Computed values

CdBiP (C2, No. 5), (130) surface
functional: r²SCAN+rVV10
surface energy γ: 0.56 J/m2

murdochite-type Ni6MnO8 (Fm-3m)
functional: HSE
remark: the magnetic order is undecided
magnetization M: 0.20 μ_B/atom

Pd₄AuBi (P4/mmm, No. 123)
functional: r²SCAN
density ρ: 13.66 g/cm^3
energy above the convex hull of competing phases: -11 meV per atom
energy of cohesion: 3.90 eV per atom
DOS(E_F): 0.17 per eV per atom

Ge2Sb2Se5 (P-3m1), (0001) surface
functional: r²SCAN+rVV10
VBM depth below vacuum: 5.29 eV